Simulation summary

C2GeIn4 (space group R3m, no. 160) / rev-vdW-DF2 / density 6.356 g/cm3 / ⟨dNN⟩ 2.430 Å / lattice parameter a 3.579 Å / cell length c 39.29 Å / average distance from the In site to its first coordination shell 2.368 Å
GeSe2Sn (space group Pmn2_1, no. 31), biaxial ε∥ = -0.8%, (010) plane / rev-vdW-DF2 / elastic strain energy 0.981 meV/atom / mean in-plane stress (negative in compression) -0.712 GPa
Al3AsNP (space group P3m1, no. 156) / r2SCAN / Voigt–Reuss–Hill shear modulus 45.30 GPa / E_VRH 118.0 GPa / C11 149.7 GPa / C12 75.61 GPa / C13 54.63 GPa / C33 233.2 GPa
Ga2PSb (space group R3m, no. 160), with the lattice vectors of In2PSb / MACE-MPA-0 (machine-learned potential) / lowest optical phonon frequency at Γ (imaginary shown as negative) 64.89 cm⁻¹
RbGaF4 (space group I-4m2), on the lattice of CsGaF4 / HSE06@PBE / calculated smallest direct gap 7.862 eV
hexagonal Ni2In (space group P63/mmc) / r2SCAN (remark: doubtful) / near-Fermi-level density of states (DOS, window half-width ≈ 0.2 eV) 0.579 states/eV per atom
CaHf2O6Sr (space group P4/mmm, no. 123) / PBEsol / mean atomic volume 13.6 Å³ per atom
Br2PRb5 (space group P4/mmm, no. 123) / PBE+D3 / hole conductivity effective mass (directional harmonic mean) 1.930 m_e
NbSi2W (space group Immm, no. 71) / PBEsol / bulk modulus B0 203 GPa
cassiterite (O2Sn), -1.5% axial strain in the [001] direction / revPBE / lowest optical phonon frequency at Γ (imaginary shown as negative) 51.32 cm⁻¹
GaInN2 (space group P-4m2, no. 115) / PBEsol (remark: doubtful: the gap is so narrow that the bands may be inverted) / electron band mass 0.05 m_e
kesterite Cu2HgS4Sn / PET-OMat-S (machine-learned potential) / mean atomic volume 21.9 Å³ per atom
Mg6SeTe5 (space group Cmmm, no. 65), (001) biaxial strain, ε∥ = +2.4%, ε⊥ = 0 / HSE06@PBE / calculated band gap Eg 1.11 eV
MnFe3 (space group C2/m), at 2 GPa / PBE (remark: doubtful) / longest Fe bond length in the first coordination shell 2.524 Å / relative volume variation -1.536 %
AuSi3Sr (space group I4mm, no. 107), biaxial ε∥ = +0.75%, (001) plane / PBEsol / lowest optical phonon frequency at Γ (imaginary shown as negative) 102.5 cm⁻¹
WMo6C7 (space group P-6m2), at 4 GPa / PBEsol / mean atomic volume 10.1 Å³ per atom